First-principles data

GGA-PBE run on YIn2GaO6 (P-6m2) finished: bulk modulus B = 142 GPa